{"formula": "CsRb4I5", "sg": "R-3m", "xc": "r2SCAN", "theoretical width of the largest electronic gap close to E_F [eV]": 4.437, "theoretical electronic gap between occupied and empty levels [eV]": 4.437}
{"formula": "Rb3K2AuBi2", "sg": "R-3m", "case": "neutral Au vacancy, 32-atom simulation cell", "xc": "GW (G0W0 from r²SCAN)", "remark": "doubtful", "theoretical width of the largest electronic gap close to E_F [eV]": 0.543, "theoretical electronic gap between occupied and empty levels [eV]": 0.543}